Calculated properties

β-Si₃N₄ (0001) surface with NH₂ and NH densities of 6.0 and 6.0 nm⁻², respectively, reaction N-H* + AlEt3 → N-AlEt2* + C2H6 (first ligand exchange), 1.50 nm² cell
functional: r²SCAN+rVV10
Bader charge of the reacting N atom at the transition state: -1.89 e
Bader charge of the reacting H atom at the transition state: 0.33 e
Bader charge of the reacting Al atom at the transition state: 2.41 e
Bader charge of the reacting C atom at the transition state: -0.52 e